DFT results

A 2D form of tin diselenide (SnSe2) (-1.2% in-plane uniaxial strain perpendicular to the shortest lattice vector) was studied in GGA-PBE, where its lowest optical phonon frequency at Γ (imaginary shown as negative) equals 104.0 1/cm.
PtNi3GeSi3 (space group Pm, no. 6) was studied in SevenNet-0 (machine-learned potential), where its lowest optical phonon frequency at Γ (imaginary shown as negative) equals 78.73 1/cm.
Within GGA-PBE, CuAgCl2 (space group P4/mmm) (on the lattice of NaAgCl2) is found to have a lowest optical phonon frequency at Γ (imaginary shown as negative) of -126.1 1/cm.
BeCu2 (space group Fd-3m) was studied in PET-OMat-S (machine-learned potential), where its lowest optical phonon frequency at Γ (imaginary shown as negative) equals -104.5 1/cm.
rhombohedral bismuth (space group R-3m, no. 166) (-0.75% equibiaxial strain in (0001)) was studied in PET-MAD-S 1.6 (machine-learned potential), where its lowest optical phonon frequency at Γ (imaginary shown as negative) equals 89.10 1/cm.
Within LDA, GaAl4As5 (space group Imm2) is found to have a lowest optical phonon frequency at Γ (imaginary shown as negative) of 67.66 1/cm, a mean electronic dielectric constant ε_∞ of 10.18 and a mean long-wavelength refractive index of 3.191.
Within GGA-PBE, a 2D form of NbSnS4 is found to have a lowest optical phonon frequency at Γ (imaginary shown as negative) of -73.00 1/cm.
Pt2Co2SiGe3 (space group Pm, no. 6) was studied in MACE-MPA-0 (machine-learned potential), where its lowest optical phonon frequency at Γ (imaginary shown as negative) equals 64.69 1/cm.
fluorite-type nickel disilicide was studied in rSCAN, where its lowest optical phonon frequency at Γ (imaginary shown as negative) equals 314.5 1/cm.
Mg3ZnO4 (space group C2/m) (+1% biaxial strain in the (001) plane) was studied in GGA-PBE, where its lowest optical phonon frequency at Γ (imaginary shown as negative) equals 133.4 1/cm.
Within GGA-PBEsol, HgZn2SeTe2 (space group P3m1, no. 156) is found to have a lowest optical phonon frequency at Γ (imaginary shown as negative) of 26.27 1/cm.
Within PET-OMat-S (machine-learned potential), SrAuAs (space group P63/mmc, no. 194) (-3% equibiaxial strain in (10-10)) is found to have a lowest optical phonon frequency at Γ (imaginary shown as negative) of 41.38 1/cm.
CdMg3O4 (space group P3m1, no. 156) was studied in PET-OMat-S (machine-learned potential), where its lowest optical phonon frequency at Γ (imaginary shown as negative) equals 67.60 1/cm.
NiAgCu2 (space group P2/m) was studied in EAM (force field), where its lowest optical phonon frequency at Γ (imaginary shown as negative) equals 34.99 1/cm.
La2Au4AgIn (space group R-3m, no. 166) was studied in GGA-PBE (remark: doubtful: it relaxed to a cell whose proportions differ from the given one's by over 8%), where its lowest optical phonon frequency at Γ (imaginary shown as negative) equals 35.69 1/cm.
Mg2SSe (space group R-3m) (-1.2% biaxial strain in the (11-20) plane) was studied in PET-OMat-S (machine-learned potential), where its lowest optical phonon frequency at Γ (imaginary shown as negative) equals 130.3 1/cm.